Th2S3 (Pnma) by r2SCAN+rVV10 -> magnetic moment per atom 0.06 μB per atom